Simulation summary

formula & symmetry & functional & remark & result \\
\hline
2H-silver cobaltite & - & HSE06 hybrid DFT & - & computed energy gap 2.8 eV \\
Au₂Pd₅Mn & I4/mmm & r2SCAN + SOC & - & magnetocrystalline anisotropy energy per unit volume 0.16 MJ/m³; magneto-crystalline anisotropy energy E_MCA 0.12 meV per magnetic atom \\
Pt₃TaTi₂ & Imma & r2SCAN meta-GGA & - & G-modulus 106 GPa; modulus of elasticity 275 GPa; Poisson's ratio 0.30; volumetric mass density 15.3 g cm⁻³; bulk modulus of elasticity 226 GPa; elastic anisotropy (universal index) 0.96 \\
Pd5GeP & P4/mmm & r2SCAN meta-GGA & - & number of electrons in occupied 4d states per Pd atom 9.2; Pd 4d-band center vs. EF (occupied states) -3.61 eV; number of electrons in occupied 4s states per Ge atom 1.5; Ge 4s-band center vs. EF (occupied states) -9.06 eV; number of electrons in occupied 4p states per Ge atom 2.6; Ge 4p-band center vs. EF (occupied states) -4.44 eV \\
Ba8RhPtAg2 & P2/m & r2SCAN meta-GGA & - & electronic density of states at the Fermi level N(EF) 0.47 per eV per atom \\
FeAsP & Pmn21 & r2SCAN shifted to the HSE06 gap & - & long-wavelength refractive index 3.94; clamped-ion dielectric permittivity ε(∞) 15.6; refractive index at 589 nm 4.64; Δn(λ → ∞) 0.217; optical birefringence at 589 nm 0.526; photon energy at which the direct absorption coefficient reaches 1 μm⁻¹ 1.89 eV \\
copper chromium diselenide & R3m & r2SCAN meta-GGA & - & energy offset ΔE to the next same-spin valence band 0.00 eV \\
HfNbSe4 & P2/m & r2SCAN+rVV10 & - & electronic density of states at the Fermi level N(EF) 0.39 per eV per atom \\
Ce4AsP3 & Pmmm & r2SCAN+rVV10 & - & heat of formation -1.7 eV atom⁻¹ \\
Zr3Se2 & I4/mmm & r2SCAN+rVV10 & metallic, and in good metals electrons carry most of the heat & Pugh's ductility index (B/G) 1.39; P-wave velocity VP 4.59 km/s; vt 2.79 km/s; average sound velocity 3.08 km/s; T_Debye 329 K; minimum lattice thermal conductivity 0.73 W/(m·K) \\
Pt₃NiO₈ & R3̄m & HSE06 hybrid DFT & - & computed energy gap 1.9 eV \\
IrLaO₃ & Pnma & HSE06 hybrid DFT & - & computed direct band gap 2.30 eV; computed Eg (with SOC) 2.16 eV; computed direct band gap with SOC 2.16 eV \\
Ba2GeS5 & Cm & r2SCAN+rVV10 & - & Ge NQCC (absolute value) 35.4 MHz; maximum germanium nuclear quadrupole resonance (NQR) frequency 5.82 MHz \\
MoV₂ & C2/m & r2SCAN meta-GGA & - & plasma energy ħω_p 6.57 eV; √⟨v_F²⟩ 4.71 ×10⁵ m/s; ρλ 5.78 ×10⁻¹⁶ Ω m²; smallest intraband plasma frequency 5.70 eV; ωp,max 7.05 eV; ρ × λ (best axis) 4.94 ×10⁻¹⁶ Ω m² \\
Ru₃Y₂Si & P6₃/mmc & r2SCAN meta-GGA & - & plasma energy ħω_p 3.10 eV; √⟨v_F²⟩ 3.26 ×10⁵ m/s; ρλ 17.7 ×10⁻¹⁶ Ω m²; smallest intraband plasma frequency 3.09 eV; ωp,max 3.13 eV; ρ × λ (best axis) 16.8 ×10⁻¹⁶ Ω m² \\
Au₆MgCa₅ & Immm & r2SCAN meta-GGA & metallic, and in good metals electrons carry most of the heat & Pugh's ductility index (B/G) 3.30; P-wave velocity VP 3.07 km/s; vt 1.43 km/s; average sound velocity 1.61 km/s; T_Debye 169 K; minimum lattice thermal conductivity 0.41 W/(m·K) \\